First-principles data

GW (G0W0@HSE06) run on HgScAlSe₂Te₂ (C2) finished: theoretical E_gap = 2.03 eV
SCAN run on Mg₇Ga (P-6m2), at the lattice parameters of Mg₇Sn (remark: doubtful) finished: density of states within about 0.2 eV of the Fermi energy = 0.383 states/eV per atom